Calculated properties

| formula | case | theory | remark | result |
|---|---|---|---|---|
| clean (110) surface of tungsten | MoCl5 adsorbed on a full inhibitor layer of pentanenitrile (bound by BuCN → C5H8N* + ½ H2; 2.7 per nm²), less one molecule per cell,, 1.48 nm² surface unit cell, gas-phase pressure of 10 Pa | transition-state theory on r2SCAN+rVV10 | not checked against measurements; with estimated vibrations | log10 of the equilibrium fractional coverage by the intact molecule, ignoring reactions (400 °C) 0.0 |
| methylated amorphous SiO2 (a model of SiOCH), with 2.8 Si-CH3 and 1.4 OH per nm² | H2 adsorbed on a full inhibitor layer of acetic acid (bound by AcOH + OH* → C2H3O2* + H2O; 0.7 per nm²), 1.45 nm² cell, gas at 10 Pa | transition-state theory on r2SCAN+rVV10 | this method missed its lab check on layers' densities and losses; one patch of a glass that a learned potential made; the slab may have a lower form | log10 of the equilibrium fractional coverage by the intact molecule, ignoring reactions (250 °C) -7.4 |
| clean (0001) surface of ruthenium | bis(ethylcyclopentadienyl)ruthenium adsorbed on a full inhibitor layer of benzenethiol (bound by PhSH → C6H5* + S* + ½ H2; 1.9 per nm²), 1.57 nm² surface unit cell, gas-phase pressure of 10 Pa | transition-state theory on rev-vdW-DF2//r2SCAN+rVV10 | not checked against measurements; with estimated vibrations | log10 of the equilibrium fractional coverage by the intact molecule, ignoring reactions (250 °C) -7.8 |
| amorphous HfO2 surface with an OH density of 6.7 nm⁻² | (cyclopentadienyl)tris(dimethylamido)hafnium adsorbed on a full inhibitor layer of iodoethane (bound by EtI → C2H5* + I*; 1.7 per nm²), 1.19 nm² surface unit cell, gas-phase pressure of 10 Pa | transition-state theory on optB88-vdW//r2SCAN+rVV10 | not checked against measurements; one patch of a glass that a learned potential made; with estimated vibrations | log10 of the equilibrium fractional coverage by the intact molecule, ignoring reactions (250 °C) -3.8 |
| bare Cu(111) | H2 adsorbed on a full inhibitor layer of 2,2,6,6-tetramethyl-3,5-heptanedione (enol) (bound by Hthd → C11H19O2* + ½ H2; 1.3 per nm²), 1.48 nm² cell, gas at 10 Pa | transition-state theory on r2SCAN+rVV10 | this method missed its lab check on layers' densities and losses | log10 of the equilibrium fractional coverage by the intact molecule, ignoring reactions (250 °C) -8.7 |
| amorphous Si3N4, surface groups: 4.3 NH2/nm² + 4.3 NH/nm² | butanoic acid adsorbed, 1.16 nm² surface unit cell, gas-phase pressure of 10 Pa | transition-state theory on r2SCAN+rVV10 | not checked against measurements; one patch of a glass that a learned potential made; the slab has a lower form | log10 of the equilibrium fractional coverage by the intact molecule, ignoring reactions (250 °C) -3.6 |
| clean (110) surface of molybdenum | MoO2Br2 adsorbed on a full inhibitor layer of bis(dimethylamino)dimethylsilane (bound by SiMe2(NMe2)2 → SiC6H17N2* + ½ H2; 2.0 per nm²), less one molecule per cell,, 1.54 nm² surface unit cell, gas-phase pressure of 10 Pa | transition-state theory on r2SCAN+rVV10 | not checked against measurements; with estimated vibrations | log10 of the equilibrium fractional coverage by the intact molecule, ignoring reactions (400 °C) 0.0 |
| amorphous Al2O3 (7.2 OH per nm²) with Ru(tmm)(CO)3 chemisorbed as O-Ru(CO)3(tmm·H)* via H transfer from O-H* to the tmm ligand | H2 adsorbed, 1.11 nm² surface unit cell, gas-phase pressure of 10 Pa | transition-state theory on ωB97M-V//r2SCAN+rVV10 | not checked against measurements; one patch of a glass that a learned potential made; the precursor's own reaction is doubtful; the slab has a lower form | log10 of the equilibrium fractional coverage by the intact molecule, ignoring reactions (250 °C) -7.5 |